Compound & Symmetry & System & Method & Result \\
\hline
orthorhombic BaTb$_{2}$PdO$_{5}$ & Pnma & element: Ba & r²SCAN, harmonic & softest optical mode frequency at the Γ point (r2SCAN, negative for an unstable mode) 44 cm⁻¹; highest q = 0 phonon frequency from the analytic part of the r2SCAN dynamical matrix 652 cm⁻¹; minimum r2SCAN phonon frequency at cell-doubling zone-boundary points (negative if imaginary) 34 cm⁻¹; r2SCAN imaginary soft-mode frequency (most negative value, 0 if none) 0 cm⁻¹; r²SCAN maximum phonon frequency ω$_{max}$ 661 cm⁻¹; ⟨ω$_{ph}$⟩ (r2SCAN) 278 cm⁻¹ \\
orthorhombic Sc$_{2}$Au$_{3}$Al$_{5}$ & Cmc2$_{1}$ & element: Al & r²SCAN, harmonic & softest optical mode frequency at the Γ point (r2SCAN, negative for an unstable mode) 45 cm⁻¹; highest q = 0 phonon frequency from the analytic part of the r2SCAN dynamical matrix 355 cm⁻¹; minimum r2SCAN phonon frequency at cell-doubling zone-boundary points (negative if imaginary) 28 cm⁻¹; r2SCAN imaginary soft-mode frequency (most negative value, 0 if none) 0 cm⁻¹; r²SCAN maximum phonon frequency ω$_{max}$ 355 cm⁻¹; ⟨ω$_{ph}$⟩ (r2SCAN) 195 cm⁻¹ \\
triclinic Na$_{2}$Al$_{4}$O$_{7}$ & P$\bar{1}$ & - & r²SCAN, harmonic & softest optical mode frequency at the Γ point (r2SCAN, negative for an unstable mode) 75 cm⁻¹; highest q = 0 phonon frequency from the analytic part of the r2SCAN dynamical matrix 992 cm⁻¹; minimum r2SCAN phonon frequency at cell-doubling zone-boundary points (negative if imaginary) -35 cm⁻¹; r2SCAN imaginary soft-mode frequency (most negative value, 0 if none) -35 cm⁻¹; r²SCAN maximum phonon frequency ω$_{max}$ 1035 cm⁻¹ \\
tetragonal ordered Ta$_{0.5}$Nb$_{0.5}$Ni$_{3}$ & P4/mmm & - & r²SCAN, harmonic & softest optical mode frequency at the Γ point (r2SCAN, negative for an unstable mode) 123 cm⁻¹; highest q = 0 phonon frequency from the analytic part of the r2SCAN dynamical matrix 256 cm⁻¹; minimum r2SCAN phonon frequency at cell-doubling zone-boundary points (negative if imaginary) 68 cm⁻¹; r2SCAN imaginary soft-mode frequency (most negative value, 0 if none) 0 cm⁻¹; r²SCAN maximum phonon frequency ω$_{max}$ 267 cm⁻¹; ⟨ω$_{ph}$⟩ (r2SCAN) 190 cm⁻¹ \\
KAg3Au2 & P6/mmm & - & r²SCAN, harmonic & softest optical mode frequency at the Γ point (r2SCAN, negative for an unstable mode) 63 cm⁻¹; highest q = 0 phonon frequency from the analytic part of the r2SCAN dynamical matrix 178 cm⁻¹; minimum r2SCAN phonon frequency at cell-doubling zone-boundary points (negative if imaginary) 15 cm⁻¹; r2SCAN imaginary soft-mode frequency (most negative value, 0 if none) 0 cm⁻¹; r²SCAN maximum phonon frequency ω$_{max}$ 195 cm⁻¹; ⟨ω$_{ph}$⟩ (r2SCAN) 100 cm⁻¹ \\
InCl2F & Immm & - & r²SCAN+rVV10, harmonic & softest optical mode frequency at the Γ point (r2SCAN, negative for an unstable mode) 106 cm⁻¹; highest q = 0 phonon frequency from the analytic part of the r2SCAN dynamical matrix 503 cm⁻¹; minimum r2SCAN phonon frequency at cell-doubling zone-boundary points (negative if imaginary) 29 cm⁻¹; r2SCAN imaginary soft-mode frequency (most negative value, 0 if none) -17 cm⁻¹; r²SCAN maximum phonon frequency ω$_{max}$ 573 cm⁻¹ \\
GaZr2NbO8 & I-42m & - & r²SCAN, harmonic & softest optical mode frequency at the Γ point (r2SCAN, negative for an unstable mode) 112 cm⁻¹; highest q = 0 phonon frequency from the analytic part of the r2SCAN dynamical matrix 737 cm⁻¹; minimum r2SCAN phonon frequency at cell-doubling zone-boundary points (negative if imaginary) 32 cm⁻¹; r2SCAN imaginary soft-mode frequency (most negative value, 0 if none) 0 cm⁻¹; r²SCAN maximum phonon frequency ω$_{max}$ 768 cm⁻¹; ⟨ω$_{ph}$⟩ (r2SCAN) 382 cm⁻¹ \\
PdCd & P4/mmm & - & r²SCAN, harmonic & softest optical mode frequency at the Γ point (r2SCAN, negative for an unstable mode) 142 cm⁻¹; highest q = 0 phonon frequency from the analytic part of the r2SCAN dynamical matrix 176 cm⁻¹; minimum r2SCAN phonon frequency at cell-doubling zone-boundary points (negative if imaginary) 46 cm⁻¹; r2SCAN imaginary soft-mode frequency (most negative value, 0 if none) 0 cm⁻¹; r²SCAN maximum phonon frequency ω$_{max}$ 186 cm⁻¹; ⟨ω$_{ph}$⟩ (r2SCAN) 119 cm⁻¹ \\
AlRhO3 & P63/mmc & - & r²SCAN, harmonic & softest optical mode frequency at the Γ point (r2SCAN, negative for an unstable mode) 98 cm⁻¹; highest q = 0 phonon frequency from the analytic part of the r2SCAN dynamical matrix 741 cm⁻¹; minimum r2SCAN phonon frequency at cell-doubling zone-boundary points (negative if imaginary) 65 cm⁻¹; r2SCAN imaginary soft-mode frequency (most negative value, 0 if none) 0 cm⁻¹; r²SCAN maximum phonon frequency ω$_{max}$ 792 cm⁻¹; ⟨ω$_{ph}$⟩ (r2SCAN) 469 cm⁻¹ \\
cubic Ca$_{4}$TlPb$_{3}$ & Im$\bar{3}$m & - & r²SCAN, harmonic & softest optical mode frequency at the Γ point (r2SCAN, negative for an unstable mode) 36 cm⁻¹; highest q = 0 phonon frequency from the analytic part of the r2SCAN dynamical matrix 179 cm⁻¹; minimum r2SCAN phonon frequency at cell-doubling zone-boundary points (negative if imaginary) 14 cm⁻¹; r2SCAN imaginary soft-mode frequency (most negative value, 0 if none) 0 cm⁻¹; r²SCAN maximum phonon frequency ω$_{max}$ 179 cm⁻¹; ⟨ω$_{ph}$⟩ (r2SCAN) 95 cm⁻¹ \\
Na2W2O7 & Ima2 & - & r²SCAN, harmonic & softest optical mode frequency at the Γ point (r2SCAN, negative for an unstable mode) 65 cm⁻¹; highest q = 0 phonon frequency from the analytic part of the r2SCAN dynamical matrix 995 cm⁻¹; minimum r2SCAN phonon frequency at cell-doubling zone-boundary points (negative if imaginary) 24 cm⁻¹; r2SCAN imaginary soft-mode frequency (most negative value, 0 if none) 0 cm⁻¹; r²SCAN maximum phonon frequency ω$_{max}$ 998 cm⁻¹; ⟨ω$_{ph}$⟩ (r2SCAN) 354 cm⁻¹ \\
cubic FeIr & Pm$\bar{3}$m & - & r²SCAN, harmonic & softest optical mode frequency at the Γ point (r2SCAN, negative for an unstable mode) 239 cm⁻¹; highest q = 0 phonon frequency from the analytic part of the r2SCAN dynamical matrix 239 cm⁻¹; minimum r2SCAN phonon frequency at cell-doubling zone-boundary points (negative if imaginary) 45 cm⁻¹; r2SCAN imaginary soft-mode frequency (most negative value, 0 if none) 0 cm⁻¹; r²SCAN maximum phonon frequency ω$_{max}$ 286 cm⁻¹; ⟨ω$_{ph}$⟩ (r2SCAN) 179 cm⁻¹ \\
triclinic Tb$_{4}$Ti$_{3}$O$_{12}$ & P$\bar{1}$ & - & r²SCAN, harmonic & softest optical mode frequency at the Γ point (r2SCAN, negative for an unstable mode) 43 cm⁻¹; highest q = 0 phonon frequency from the analytic part of the r2SCAN dynamical matrix 779 cm⁻¹; minimum r2SCAN phonon frequency at cell-doubling zone-boundary points (negative if imaginary) -18 cm⁻¹; r2SCAN imaginary soft-mode frequency (most negative value, 0 if none) -18 cm⁻¹; r²SCAN maximum phonon frequency ω$_{max}$ 779 cm⁻¹ \\
rhombohedral Tl$_{4}$(TeO$_{3}$)$_{3}$ & R3 & - & r²SCAN, harmonic & softest optical mode frequency at the Γ point (r2SCAN, negative for an unstable mode) 29 cm⁻¹; highest q = 0 phonon frequency from the analytic part of the r2SCAN dynamical matrix 745 cm⁻¹; minimum r2SCAN phonon frequency at cell-doubling zone-boundary points (negative if imaginary) 12 cm⁻¹; r²SCAN maximum phonon frequency ω$_{max}$ 767 cm⁻¹ \\
monoclinic ordered Ta$_{0.5}$Nb$_{0.5}$Se$_{3}$ & Pm & - & r²SCAN+rVV10, harmonic & softest optical mode frequency at the Γ point (r2SCAN, negative for an unstable mode) 46 cm⁻¹; highest q = 0 phonon frequency from the analytic part of the r2SCAN dynamical matrix 291 cm⁻¹; minimum r2SCAN phonon frequency at cell-doubling zone-boundary points (negative if imaginary) 14 cm⁻¹; r2SCAN+vdW most imaginary phonon frequency (negative, or 0 if there are no imaginary modes) 0 cm⁻¹; r²SCAN maximum phonon frequency ω$_{max}$ 291 cm⁻¹; ⟨ω$_{ph}$⟩ (r2SCAN) 159 cm⁻¹ \\
monoclinic CsRbGa$_{2}$TaO$_{5}$(AsO$_{4}$) & P2$_{1}$ & - & r²SCAN, harmonic & softest optical mode frequency at the Γ point (r2SCAN, negative for an unstable mode) 52 cm⁻¹; highest q = 0 phonon frequency from the analytic part of the r2SCAN dynamical matrix 963 cm⁻¹; minimum r2SCAN phonon frequency at cell-doubling zone-boundary points (negative if imaginary) 12 cm⁻¹; r2SCAN imaginary soft-mode frequency (most negative value, 0 if none) 0 cm⁻¹; r²SCAN maximum phonon frequency ω$_{max}$ 963 cm⁻¹; ⟨ω$_{ph}$⟩ (r2SCAN) 344 cm⁻¹ \\
Nb3Be2Si2 & Immm & - & r²SCAN, harmonic & softest optical mode frequency at the Γ point (r2SCAN, negative for an unstable mode) 145 cm⁻¹; highest q = 0 phonon frequency from the analytic part of the r2SCAN dynamical matrix 832 cm⁻¹; minimum r2SCAN phonon frequency at cell-doubling zone-boundary points (negative if imaginary) 86 cm⁻¹; r2SCAN imaginary soft-mode frequency (most negative value, 0 if none) 0 cm⁻¹; r²SCAN maximum phonon frequency ω$_{max}$ 836 cm⁻¹; ⟨ω$_{ph}$⟩ (r2SCAN) 352 cm⁻¹ \\
cubic LiCoBeSi & F$\bar{4}$3m & - & r²SCAN, harmonic & softest optical mode frequency at the Γ point (r2SCAN, negative for an unstable mode) 286 cm⁻¹; highest q = 0 phonon frequency from the analytic part of the r2SCAN dynamical matrix 580 cm⁻¹; minimum r2SCAN phonon frequency at cell-doubling zone-boundary points (negative if imaginary) 93 cm⁻¹; r2SCAN imaginary soft-mode frequency (most negative value, 0 if none) 0 cm⁻¹; r²SCAN maximum phonon frequency ω$_{max}$ 592 cm⁻¹; ⟨ω$_{ph}$⟩ (r2SCAN) 336 cm⁻¹ \\
beta-BaCu$_{2}$S$_{2}$ & - & element: Ba & r²SCAN, harmonic & softest optical mode frequency at the Γ point (r2SCAN, negative for an unstable mode) 73 cm⁻¹; highest q = 0 phonon frequency from the analytic part of the r2SCAN dynamical matrix 296 cm⁻¹; minimum r2SCAN phonon frequency at cell-doubling zone-boundary points (negative if imaginary) 50 cm⁻¹; r2SCAN imaginary soft-mode frequency (most negative value, 0 if none) 0 cm⁻¹; r²SCAN maximum phonon frequency ω$_{max}$ 296 cm⁻¹; ⟨ω$_{ph}$⟩ (r2SCAN) 143 cm⁻¹ \\
Ba2LaAs2Cl & P-3m1 & - & r²SCAN, harmonic & softest optical mode frequency at the Γ point (r2SCAN, negative for an unstable mode) 56 cm⁻¹; highest q = 0 phonon frequency from the analytic part of the r2SCAN dynamical matrix 175 cm⁻¹; minimum r2SCAN phonon frequency at cell-doubling zone-boundary points (negative if imaginary) 24 cm⁻¹; r2SCAN imaginary soft-mode frequency (most negative value, 0 if none) 0 cm⁻¹; r²SCAN maximum phonon frequency ω$_{max}$ 190 cm⁻¹; ⟨ω$_{ph}$⟩ (r2SCAN) 105 cm⁻¹ \\
orthorhombic Sm$_{2}$BeO$_{4}$ & Pna2$_{1}$ & - & r²SCAN, harmonic & softest optical mode frequency at the Γ point (r2SCAN, negative for an unstable mode) 44 cm⁻¹; highest q = 0 phonon frequency from the analytic part of the r2SCAN dynamical matrix 912 cm⁻¹; minimum r2SCAN phonon frequency at cell-doubling zone-boundary points (negative if imaginary) 33 cm⁻¹; r2SCAN imaginary soft-mode frequency (most negative value, 0 if none) 0 cm⁻¹; r²SCAN maximum phonon frequency ω$_{max}$ 928 cm⁻¹; ⟨ω$_{ph}$⟩ (r2SCAN) 378 cm⁻¹ \\
Ga6W11Te6S22 & P-6 & - & r²SCAN+rVV10, harmonic & softest optical mode frequency at the Γ point (r2SCAN, negative for an unstable mode) -1 cm⁻¹; highest q = 0 phonon frequency from the analytic part of the r2SCAN dynamical matrix 445 cm⁻¹; minimum r2SCAN phonon frequency at cell-doubling zone-boundary points (negative if imaginary) -1 cm⁻¹; r²SCAN maximum phonon frequency ω$_{max}$ 445 cm⁻¹ \\
tetragonal Ti$_{3}$NbN$_{4}$ & I4/mmm & - & r²SCAN, harmonic & softest optical mode frequency at the Γ point (r2SCAN, negative for an unstable mode) 175 cm⁻¹; highest q = 0 phonon frequency from the analytic part of the r2SCAN dynamical matrix 578 cm⁻¹; minimum r2SCAN phonon frequency at cell-doubling zone-boundary points (negative if imaginary) 138 cm⁻¹; r2SCAN imaginary soft-mode frequency (most negative value, 0 if none) 0 cm⁻¹; r²SCAN maximum phonon frequency ω$_{max}$ 641 cm⁻¹; ⟨ω$_{ph}$⟩ (r2SCAN) 367 cm⁻¹ \\
tetragonal TiRhPt$_{6}$BeSi & I4mm & - & r²SCAN, harmonic & softest optical mode frequency at the Γ point (r2SCAN, negative for an unstable mode) 63 cm⁻¹; highest q = 0 phonon frequency from the analytic part of the r2SCAN dynamical matrix 463 cm⁻¹; minimum r2SCAN phonon frequency at cell-doubling zone-boundary points (negative if imaginary) 29 cm⁻¹; r2SCAN imaginary soft-mode frequency (most negative value, 0 if none) 0 cm⁻¹; r²SCAN maximum phonon frequency ω$_{max}$ 468 cm⁻¹; ⟨ω$_{ph}$⟩ (r2SCAN) 194 cm⁻¹ \\